r2SCAN gives Pt2YSi2 (#69) an ε2 at 3 eV excluding the intraband (Drude) term of 9.7 and an ε2 at 5 eV excluding the intraband (Drude) term of 8.2.

r2SCAN predicts that Au5Cu6Pt (#71) has a ⟨V_Bader⟩(Pt) of 17.8 Å³, a ⟨V_Bader⟩(Cu) of 10.9 Å³ and a ⟨V_Bader⟩(Au) of 17.7 Å³.